Al4As3Sb (P3m1)
functional: AM05
CBM effective mass: 0.14 m0